We ran r2SCAN+rVV10 on a neutral Ge atom on Si's site in Br-covered Si(001)-2×1 (2.36 nm² cell) and found that its average Ge–host bond length in the topmost atomic layer is 2.42 Å, its average germanium–host bond length (germanium in the second atomic layer) is 2.40 Å, its mean length of the Ge atom's bonds to the host (in the third atomic layer (between the dimer rows)) is 2.41 Å, its mean length of the Ge atom's bonds to the host (in the third atomic layer (under a dimer row)) is 2.38 Å, its mean length of the Ge atom's bonds to the host (in the fourth atomic layer (between the dimer rows)) is 2.41 Å and its mean length of the Ge atom's bonds to the host (in the fourth atomic layer (under a dimer row)) is 2.37 Å.